Simulation summary

crystal, system, theory, remark, vertical ionisation energy (VIE) [eV], adiabatic ionisation energy [eV], EA (vertical) [eV]
gaseous ZrEtCl2, name: dichloro(ethyl)zirconium, PBE0-D3(BJ)//ωB97X-D3(BJ), not checked against measurements, 6.90, 6.76, 0.46